DFT results

| Formula | Symmetry | System | Method | Remark | Result | lab value |
|---|---|---|---|---|---|---|
| hexagonal InTe (indium telluride) | P63/mmc | -1.2% isotropic strain within the (0001) plane | PBE+D3 | without LO-TO splitting | ω_max(Γ) 211 cm⁻¹ | - |
| trigonal N2 Si1 Zn1 | P3m1 | - | rSCAN | - | effective mass of electrons 0.27 mₑ | - |
| monoclinic Al1 As6 Ga6 Sb1 | Cm | -0.8% isotropic strain within the (001) plane | DFT-PBEsol | - | lattice parameter a 13.37 Å; unit-cell edge length b 4.039 Å; c lattice constant 12.28 Å; density 5.118 g/cm^3; average nearest-neighbour interatomic distance 2.466 Å; shortest Ga–neighbor distance in the first coordination shell 2.444 Å | - |
| monoclinic Ge3 Pb1 Se4 | Pm | -1.5% isotropic strain within the (001) plane | rev-vdW-DF2 | - | hole effective mass (harmonic mean over directions) 0.367 mₑ; strain energy per atom 3.200 meV atom⁻¹; mean in-plane stress σ_∥ (positive = tensile) -1.310 GPa | - |
| Zr2S3Se | - | sheet, +1.6% biaxial strain in its plane | DFT-r2SCAN | doubtful | hole effective mass (harmonic mean over directions) 1.410 mₑ | - |
| orthorhombic Sb2Se3 | Pnma | -1.5% biaxial strain in the (100) plane | PBEsol+D3(BJ) | doubtful: the k-points may have missed a band edge, or a crossing of bands | computed VBM–CBM gap 0.8 eV | unstrained Sb2Se3 (Pnma): band gap = 1.2 eV (300 K) |
| trigonal Hf2NbN3 (hafnium niobium nitride) | P-3m1 | +4.5% uniaxial strain parallel to [0001] | DFT-PBEsol | - | lattice parameter a 3.111 Å; c lattice constant 8.037 Å; density 12.12 g/cm^3; average nearest-neighbour interatomic distance 2.228 Å; shortest Nb–neighbor distance in the first coordination shell 2.249 Å; longest center-to-vertex distance in the Nb coordination polyhedron 2.249 Å | - |
| B4P3N | P-43m | - | DFT-r2SCAN | - | hole effective mass (harmonic mean over directions) 0.268 mₑ; Voigt–Reuss–Hill shear modulus 195.3 GPa; E_VRH 439.6 GPa; elastic tensor component C11 414.3 GPa; elastic tensor component C12 86.20 GPa | - |
| La2YLuO6 | P3m1 | - | DFT-PBE | doubtful | hole effective mass (harmonic mean over directions) 1.270 mₑ | - |
| wurtzite BeO | - | +3% uniaxial strain parallel to [0001] | DFT-PBE | - | mean electronic dielectric constant ε_∞ 3.107 | unstrained BeO (P63mc): electronic permittivity = 3 (optical dielectric constant) |
| zincblende NbN | F-43m | - | DFT (LDA) | - | DOS near E_F (about ±0.2 eV) 0.641 states/eV per atom; ⟨v_F⟩ 3.959 10⁵ m/s | - |
| rhombohedral Au2 Ge1 Li4 Pb1 | R3m | - | DFT-PBEsol | - | computed VBM–CBM gap 0.0 eV | - |
| pyrochlore Gd2Sn2O7 | - | -3% isotropic strain within the (001) plane | DFT-PBE | - | V/N 13 Å^3/atom | - |
| orthorhombic Hf3WO8 (hafnium tungsten oxide) | Amm2 | - | PW91 | - | computed VBM–CBM gap 0.0 eV | - |
| trigonal Nb3 S4 Se4 V1 | P-3m1 | -2% isotropic strain within the (0001) plane | PBE+D3(BJ) | - | DOS near E_F (about ±0.4 eV) 0.518 states/eV per atom; DOS spin polarization near E_F 0.51 %; strain energy per atom 9.145 meV atom⁻¹; mean in-plane stress σ_∥ (positive = tensile) -3.822 GPa | - |
| orthorhombic As2 Ga2 In3 N3 | Imm2 | - | DFT-PBEsol | - | DOS near E_F (about ±0.2 eV) 0.115 states/eV per atom | - |